{"formula": "GeSe3Sn2Te", "sg": "Cm", "xc": "HISS+SOC", "remark": "doubtful: it relaxed to a cell whose proportions differ from the given one's by over 8%", "mixing enthalpy with respect to C2/m Sn2GeTe4 and C2/m Sn2GeSe4 [meV per atom]": -0.668}